Computed values

compound, space group, case, method, conduction band minimum below the vacuum level [eV]
AgZn2AlS4, I-42m, "(101) surface, ending in half a plane of Ag over S, from the bulk band edges", r²SCAN, 3.78
Sr2CaWO6, "P21/c, No. 14", "(001) surface, terminated by 2 O over CaW, from the bulk band edges", HSE, 2.18